Computed values

According to r2SCAN+rVV10, the (110) surface of Na2PdP (Cmcm) has a work function of 2.73 eV. According to r2SCAN+rVV10, the (11$\bar{2}$1) facet of LiPF$_{6}$·3H$_{2}$O (No. 186) has a surface energy of 0.27 J/m2. At the r2SCAN+rVV10 level, B2 C6 Ca1 (No. 66) shows a magnetic moment of 0.00 μB/atom. At the a fit to the RPA's screening (on r2SCAN's bands) level, Cu1 In1 S1 Se1 (No. 24) shows an inverse range of the screening of 1.21 Å⁻¹. According to anisotropic Eliashberg theory in r2SCAN, C4 Nb3 Ti1 (No. 65) has a superconducting temperature by anisotropic Eliashberg theory in r2SCAN of 11.3 K. At the r2SCAN+rVV10 level, the (100) surface of half-Heusler NbRuSb (F-43m) shows a surface energy of 2.47 J/m2. According to r2SCAN+rVV10, the (11$\bar{2}$) facet of Ta5 W1 (No. 12) has a surface energy of 3.02 J/m2. At the r2SCAN level, Al1 F1 Ge1 Sr1 (No. 129) shows a formation energy of -1.90 eV/atom. At the r2SCAN level, the (101) surface of AgZn2InS4 (I-42m) shows a surface energy of 0.52 J/m2. According to r2SCAN+rVV10, Al1 Cu1 Hg2 Te4 (No. 82) (temperature: 300) has a lattice thermal conductivity in its best direction at 300 K by the Boltzmann equation in r2SCAN of 1.18 W/(m K), a mean lattice thermal conductivity with one isotope of each element at 300 K by the Boltzmann equation in r2SCAN of 1.16 W/(m K), a share of the heat-carrying phonons' scattering that is by four-phonon collisions at 300 K by the Boltzmann equation in r2SCAN of 29.6 %, a free path beyond which half of the heat is carried at 300 K by the Boltzmann equation in r2SCAN of 68.8 nm, a lattice thermal conductivity along a at 300 K by the Boltzmann equation in r2SCAN of 1.15 W/(m K) and a lattice thermal conductivity along b at 300 K by the Boltzmann equation in r2SCAN of 1.15 W/(m K). At the r2SCAN, of the electrons alone, at long wavelengths level, Bi1 S3 Sc1 (No. 62) shows a refractive index of 2.848 and a birefringence of 0.214. At the r2SCAN+rVV10 level, AgMg2InTe4 (I-42m) shows a bulk modulus of 41 GPa.